Sr14Ge11N6 (Pmmn, #59) / r2SCAN+rVV10 / ratio of the highest to the middle plasma frequency: 10.9